amorphous SiO$_{2}$ with a surface OH density of 4.1 nm⁻², band of the Hf-N stretch of N bonded to two C and Hf (mixed with the skeletal bend at N bonded to two C and Hf; the lower in wavenumber of 2 such; 2 modes per cell) at the reacting site before the step O-H* + O-Hf(NEtMe)3* → (O)2Hf(NEtMe)2* + HNEtMe (earlier: Hf(NEtMe)4 binds at O-H and loses NEtMe as HNEtMe), 1.5 nm² supercell / rev-vdW-DF2 (remark: such values missed their lab check in r2SCAN+rVV10; one small patch, and a learned potential made the glass) / intensity-weighted band center in the harmonic approximation 501 cm-1
β-silicon nitride in No. 176, Mg atom occupying a Si lattice site next to a Ti atom occupying a Si lattice site, charge -2, C1 symmetry, local vibrational mode: the 2nd highest of 4, mostly of atoms other than the defect's Mg / RPBE at r²SCAN's lattice (remark: may lie within the host's longitudinal optical band) / harmonic wavenumber ν̃ 1179 cm-1
diamond cubic Si in Fd-3m, C on Si's site next to interstitial H, charge +1, C3v symmetry, local vibrational mode: the highest of 4, mainly a stretch of C-H / r²SCAN / harmonic wavenumber ν̃ 2658 cm-1 / ω$_{harm}$ (64-site cell) 2701 cm-1 / harmonic frequency with the defect's H replaced by D 1952 cm-1 / harmonic vibrational wavenumber after ¹²C → ¹³C isotopic substitution of the defect's C 2650 cm-1
hydroxylated m-HfO$_{2}$(-111) with 2.3 terminal and 2.3 bridging OH groups per nm², band of the bend of CH bonded to two C (mixed with the skeletal bend at CH bonded to two C; skeletal bend at C bonded to two C and N; the 9th highest in wavenumber of 9 such; one mode per cell) at the reacting site after the step OH* + aniline → NHPh* + H2O, 1.3 nm² supercell / r²SCAN+rVV10 (remark: such values missed their lab check in r2SCAN+rVV10; the product may have lower forms) / band position (harmonic approximation) 729 cm-1